First-principles data

Crystal & System & Functional & Remark & Result \\
\hline
wurtzite GaN & H–Li defect pair (H$_{\mathrm{i}}$–Li$_{\mathrm{Ga}}$), charge 0, spin 1/2, about Cs symmetry, nucleus: Ga with 4 N at 1.92 to 1.94 Å, 1.94 Å from the atom with the most spin, mean of 2 alike & PBEsol on HSE06 geometries & - & ⁶⁹Ga quadrupolar coupling constant C$_Q$ 9.45 MHz; net unpaired spin inside the atomic Voronoi polyhedron -0.001 electrons \\
a-InGaO (In:Ga = 1:5) & O atom (bonded to 3 Ga at 1.88 to 1.97 Å), defect-free, melt-quenched sample 4 & r2SCAN with semicore states & such values missed their lab check; a learned potential made the glass & C_Q (e²qQ/h) of ¹⁷O 4.90 MHz \\